Simulation summary

Y<sub>3</sub>Ga<sub>5</sub>O<sub>12</sub> garnet by HSEsol => clamped-ion dielectric permittivity ε(∞) 3.68; vs experiment: electronic permittivity = 3.72 (garnet)
tetragonal Ba<sub>2</sub>TbNbO<sub>6</sub> (space group I4/m, tetragonal) by RPBE => clamped-ion dielectric permittivity ε(∞) 4.79
cubic perovskite barium stannate, geometry optimized at the r²SCAN-D4 level by r²SCAN => clamped-ion dielectric permittivity ε(∞) 4.33; vs experiment: electronic permittivity = 3.39 (single crystal, 298 K, melt-grown, ellipsometry)
chalcopyrite ZnSnP2 (space group I-42d), on the r2SCAN+rVV10 structure by r²SCAN => clamped-ion dielectric permittivity ε(∞) 10.5; vs experiment: electronic permittivity = 8.08 (chalcopyrite, 300 K)
cubic diamond (carbon) by r2SCAN0 => clamped-ion dielectric permittivity ε(∞) 5.53; vs experiment: electronic permittivity = 5.66 (diamond, square of refractive index)
melilite-type Ca<sub>2</sub>ZnSi<sub>2</sub>O<sub>7</sub> by PBE0 => clamped-ion dielectric permittivity ε(∞) 2.75
bismuthinite (bismuth sulfide) by DFT-LDA => clamped-ion dielectric permittivity ε(∞) 16.5; vs experiment: electronic permittivity = 10.9 (orthorhombic)
hexagonal perovskite Ba<sub>3</sub>MgSb<sub>2</sub>O<sub>9</sub> by DFT-LDA => clamped-ion dielectric permittivity ε(∞) 4.05